First-principles data

[r²SCAN] Y2Si2O7 (space group Fd-3m): mean electron effective mass = 1.31 m_e
[HSE06+D3(BJ)] C10H6O6 (space group C2/c, #15), under 3 GPa: mean electron effective mass = 2.32 m_e